DFT results

α-cristobalite SiO2(101) with 4.9 single silanols per nm², O atom (in C9H17N2O3Zr; bonded to H and O; donating an H bond to O) of the adsorbed product of the step O-Zr(C5H5)(NMe2)2* + O3 → O-Zr(C5H5)(NMe2)(NMeCH2-OOOH)* (earlier: ZrCp(NMe2)3 binds at O-H and loses NMe2 as HNMe2), coverage 0.61 per nm²
functional: r2SCAN ΔSCF on r2SCAN+rVV10 geometries
remark: not checked against measurements; the product may have lower forms
initial-state contribution to the O 1s core-level shift relative to O bonded to O in gas-phase O3: -1.22 eV